Computed values

We ran r2SCAN+U on VW3(PO4)6 in P1 and found that its volume is 13.7 Å³ per atom.